transition-state theory on r²SCAN on r²SCAN+rVV10 geometries predicts that one Cl2 molecule in porous OSG low-k dielectric (SiCOH) with Si:CH3 = 3:2 (represented by Si$_{27}$C$_{18}$O$_{45}$H$_{54}$) (remark: not checked against measurements; the glass is a bond-switching model; may hold only below about 10^4 Pa; for the intact gas, which may also react with the glass; uncertain by an order of magnitude or more; a real film may be far more permeable; in some cells what the saddle joins is unconfirmed, or one of the path's saddles is unconfirmed, so the barrier may be too low, or the top is approximate, as no saddle converged, or a lower path may be missing, or the barrier is only a lower bound for its path) has a log10 of the permeability in mol/(m s Pa) (dilute gas, 25 °C, median over 5 cells) of -13.9.

transition-state theory on PBE0-D3(BJ) on r²SCAN+rVV10 geometries gives one Ar atom in H-containing amorphous SiOCN (11 at.% H, simulated as Si$_{40}$O$_{40}$N$_{18}$C$_{10}$H$_{14}$) (remark: not checked against measurements; the glass is a bond-switching model; may hold only below about 10^5 Pa; uncertain by an order of magnitude or more; a real film may be far more permeable) a log10 of the permeability in mol/(m s Pa) (dilute gas, 25 °C, median over 5 cells) of -31.4.

transition-state theory on rev-vdW-DF2 on r²SCAN+rVV10 geometries gives one triplet O2 molecule in FSG (SiOF) with 7 at.% F (modeled as Si$_{36}$F$_8$O$_{68}$) (remark: not checked against measurements; the glass is a bond-switching model; the search can miss sites where the gas takes an electron or reacts; uncertain by an order of magnitude or more; a real film may be far more permeable; in some cells the top is approximate, as no saddle converged) a log10 of the permeability in mol/(m s Pa) (dilute gas, 25 °C, median over 5 cells) of -23.0, a log10 of the permeability in mol/(m s Pa) (dilute gas, 200 °C, median over 5 cells) of -20.1, a log10 of the permeability in mol/(m s Pa) (dilute gas, 400 °C, median over 5 cells) of -18.5 and a log10 of the permeability in mol/(m s Pa) (dilute gas, 900 °C, median over 5 cells) of -16.8.

transition-state theory on r²SCAN+rVV10 predicts that one CO molecule in amorphous SiO2 (at one cell's bottleneck, in a ring of 9 Si and 9 O atoms, centred 2.56 Å from the nearest atom of the undisturbed glass, closest contact C to O 2.74 Å) (remark: not checked against measurements; a learned potential made the glass; uncertain by an order of magnitude or more; a real film may be far more permeable) has a log10 of the permeability in mol/(m s Pa) (that cell's, dilute gas, 25 °C) of -15.1, a log10 of the permeability in mol/(m s Pa) (that cell's, dilute gas, 200 °C) of -15.0, a log10 of the permeability in mol/(m s Pa) (that cell's, dilute gas, 400 °C) of -14.8 and a log10 of the permeability in mol/(m s Pa) (that cell's, dilute gas, 900 °C) of -14.5.

transition-state theory on PBE0-D3(BJ) on r²SCAN+rVV10 geometries gives one H2 molecule in Si$_{32}$C$_{16}$O$_{48}$H$_{32}$ model of organosilicate glass (SiCOH) in which one bridge in four is CH$_2$ (remark: not checked against measurements; the glass is a bond-switching model; uncertain by an order of magnitude or more; a real film may be far more permeable; in some cells the top is approximate, as no saddle converged) a log10 of the permeability in mol/(m s Pa) (dilute gas, 25 °C, median over 5 cells) of -17.1, a log10 of the permeability in mol/(m s Pa) (dilute gas, 200 °C, median over 5 cells) of -15.3 and a log10 of the permeability in mol/(m s Pa) (dilute gas, 400 °C, median over 5 cells) of -14.4.

transition-state theory on r²SCAN+rVV10 gives one Xe atom in phosphosilicate glass with one P to eight Si (modelled as Si32P4O74) (at one cell's bottleneck, in a ring of 9 Si, 1 P and 10 O atoms, centred 2.21 Å from the nearest atom of the undisturbed glass, closest contact Xe to O 2.89 Å) (remark: not checked against measurements; the glass is a bond-switching model; uncertain by an order of magnitude or more; a real film may be far more permeable) a log10 of the permeability in mol/(m s Pa) (that cell's, dilute gas, 25 °C) of -53.9, a log10 of the permeability in mol/(m s Pa) (that cell's, dilute gas, 200 °C) of -39.4, a log10 of the permeability in mol/(m s Pa) (that cell's, dilute gas, 400 °C) of -32.0 and a log10 of the permeability in mol/(m s Pa) (that cell's, dilute gas, 900 °C) of -24.5.

transition-state theory on r²SCAN+rVV10 predicts that one Xe atom in hydrogenated amorphous carbon (a-C:H) with 36% H (modelled as C96H54) (at one cell's bottleneck, in a ring of 15 C atoms, centred 0.39 Å from the nearest atom of the undisturbed glass, closest contact Xe to C 2.04 Å) (remark: not checked against measurements; the glass is a bond-switching model; the gas is partly an ion, which semilocal DFT favours; uncertain by an order of magnitude or more; a real film may be far more permeable) has a log10 of the permeability in mol/(m s Pa) (that cell's, dilute gas, 25 °C) of -169.8, a log10 of the permeability in mol/(m s Pa) (that cell's, dilute gas, 200 °C) of -112.5 and a log10 of the permeability in mol/(m s Pa) (that cell's, dilute gas, 400 °C) of -83.5.

transition-state theory on r²SCAN+rVV10 gives one H2O molecule in BPSG (Si$_{28}$B$_6$P$_4$O$_{75}$ model, Si:B:P = 14:3:2) (remark: not checked against measurements; the glass is a bond-switching model; may hold only below about 10^2 Pa; uncertain by an order of magnitude or more; a real film may be far more permeable; in some cells a lower path may be missing) a log10 of the permeability in mol/(m s Pa) (dilute gas, 25 °C, median over 5 cells) of -16.8.

transition-state theory on r²SCAN+rVV10 predicts that one CO molecule in amorphous hydrogenated silicon nitride (SiN:H) with 20 atomic percent hydrogen (simulation cell Si$_{44}$N$_{62}$H$_{26}$) (in the limiting constriction of one cell, whose centre lies 1.66 Å from the nearest atom of the undistorted network, shortest contact 2.24 Å for C···H) (remark: not checked against measurements; the glass is a bond-switching model; bonds of the glass change; for the intact gas, which may also react with the glass; the gas reacts beyond the saddle; uncertain by an order of magnitude or more; a real film may be far more permeable) has a log10 of the permeability in mol/(m s Pa) (that cell's, dilute gas, 25 °C) of -60.7, a log10 of the permeability in mol/(m s Pa) (that cell's, dilute gas, 200 °C) of -44.2 and a log10 of the permeability in mol/(m s Pa) (that cell's, dilute gas, 400 °C) of -35.7.